DFT (PBEsol) predicts that a (110) slab of intermetallic TiRu$_{2}$Cu (P4/mmm) (6.5 Å thick) has a γ$_{surf}$ of 2.29 J/m2.
DFT (PBEsol) gives the (100) surface of Si3C (Pmn21) (8.4 Å film) a γ$_{surf}$ of 1.35 J/m2.
SevenNet-0 (machine-learned potential) predicts that the (001) surface of tetragonal WSi2 (I4/mmm) (7.8 Å film) has a γ$_{surf}$ of 1.24 J/m2.
DFT (PBEsol) predicts that a (100) slab of orthorhombic perovskite LaGaO$_{3}$ (11.0 Å thick) has a γ$_{surf}$ of 1.19 J/m2.
DFT (PBEsol) gives a (110) slab of α-LaC$_{2}$ (11.0 Å thick) a γ$_{surf}$ of 0.65 J/m2.
DFT (PBE) gives a (010) slab of Na$_{2}$LaLuS$_{4}$ (sodium lanthanum lutetium sulfide) (C2/m) (6.1 Å thick) a γ$_{surf}$ of 0.82 J/m2.
PW91 predicts that a (100) slab of intermetallic TiMo$_{5}$ (P2/m) (11.0 Å thick) (remark: doubtful: it includes the strain energy of another functional's geometry) has a γ$_{surf}$ of 3.11 J/m2.
DFT (PBEsol) predicts that a (010) slab of LaSbO$_{4}$ (Pbcn) (19.4 Å thick) has a γ$_{surf}$ of 0.98 J/m2.
PET-MAD-S 1.6 (machine-learned potential) gives a (110) slab of intermetallic W$_{6}$Mo (C2/m) (8.7 Å thick) a γ$_{surf}$ of 3.75 J/m2.
DFT (PBE) gives the (100) surface of Mg3Zn2O5 (C2/m) (17.5 Å film) a γ$_{surf}$ of 2.30 J/m2.
PET-OMat-S (machine-learned potential) predicts that a (110) slab of rock-salt ZrN (Fm-3m) (4.8 Å thick) has a γ$_{surf}$ of 2.44 J/m2.
DFT (PBEsol) predicts that the (001) surface of C54 TiSi2 (Fddd) (6.4 Å film) has a γ$_{surf}$ of 2.15 J/m2.
DFT-LDA gives a (001) slab of intermetallic Co$_{3}$Cu$_{2}$ (Immm) (18.2 Å thick) a γ$_{surf}$ of 3.29 J/m2.
DFT (PBE) gives a (10-10) slab of Zr$_{3}$CN$_{2}$ (P-3m1) (11.3 Å thick) (remark: doubtful: it includes the strain energy of another functional's geometry) a γ$_{surf}$ of 2.69 J/m2.
DFT (PBE) predicts that a (11-20) slab of InGaSb$_{2}$ (indium gallium antimonide) (P3m1) (8.9 Å thick) (remark: doubtful: it includes the strain energy of another functional's geometry) has a γ$_{surf}$ of 0.32 J/m2.
DFT (PBEsol) gives the (110) surface of Hf5C2N3 (I4/mmm) (6.8 Å film) a γ$_{surf}$ of 1.79 J/m2.